CsRb$_3$Tl$_2$Cl$_{10}$ (cesium rubidium thallium chloride) [No. 25] | optB88-vdW (remark: doubtful: it includes the strain energy of another functional's geometry) | ΔE$_{mix}$ vs. I4mm Cs$_2$TlCl$_5$ and I4mm Rb$_2$TlCl$_5$: 0.910 meV per atom